Simulation summary

Compound & Space group & System & Theory & Result \\
\hline
Fe$_{2}$Si & P$\bar{3}$m1, #164 & - & r2SCAN+rVV10 & bulk modulus B$_{0}$ 248 GPa \\
GeHfO$_{6}$V & P2/c, #13 & - & r2SCAN+U & heat of formation -2.74 eV/atom \\
Au$_{3}$Cd & Pm$\bar{3}$m, #221 & - & r2SCAN, with independent particles & thin-film extinction coefficient (k) at λ = 365 nm 2.42; thin-film refractive index (n) at λ = 365 nm 1.31 \\
ScHfN & P3m1 & (10-12) surface & GGA-PBEsol & surface energy γ 1.74 J/m^2 \\
MnO$_{6}$PdTe & P$\bar{3}$1c, #163 & - & r2SCAN+U & heat of formation -1.24 eV/atom \\
NaGaGe2O6 & C2/c & - & r²SCAN & lattice contribution to the thermal conductivity at 300 K, maximized over direction (Boltzmann equation, r2SCAN functional) 4.68 W/m·K; κ$_{L}$(isotopically pure)/κ$_{L}$(natural) − 1 (r2SCAN, 300 K) 0.37 % \\
GeO$_{5}$PbSr & P$\bar{1}$, #2 & temperature: 300 & r²SCAN & lattice contribution to the thermal conductivity at 300 K, maximized over direction (Boltzmann equation, r2SCAN functional) 1.93 W/m·K; isotopically pure average lattice thermal conductivity at 300 K (r2SCAN, BTE) 1.67 W/m·K; Γ$_{4ph}$/Γ$_{total}$ of heat-carrying phonons at 300 K (r2SCAN, BTE) 18.0 %; phonon mean free path at which the normalized cumulative κ$_{L}$ reaches 0.5 (BTE with r2SCAN, T = 300 K) 6.5 nm; κ$_{L}$ along a at 300 K (BTE, r2SCAN) 1.82 W/m·K; lattice thermal conductivity along the b axis at 300 K (BTE, r2SCAN) 1.64 W/m·K \\
Y5BSe4 & I4/m & (001) surface & r²SCAN & E$_{vac}$ − E$_{F}$ 2.69 eV \\
Bi$_{2}$CdPb$_{2}$ & I4/mmm, #139 & - & r2SCAN+rVV10 & heat of formation 0.22 eV/atom \\
Ni$_{5}$YZn$_{7}$ & Imm2, #44 & - & r²SCAN & net magnetization 0.00 Bohr magnetons per atom \\
brownmillerite GaMnO$_{5}$Sr$_{2}$ & - & - & Meep, on r2SCAN with the gap of HSE06 & extinction ratio of the wire-grid polariser at a wavelength of 248 nm 5.0 dB; transmission of the wire grid at 248 nm 83 % \\
langasite-type Ba$_{3}$O$_{14}$P$_{2}$TeZn$_{3}$ & - & - & HSE & calculated minimum vertical gap between the valence and conduction bands 5.12 eV; calculated E$_{g}$^SOC 5.05 eV; D$_{calc}$ 5.09 g/cm3; ΔE vs. competing phases -22 meV atom⁻¹ \\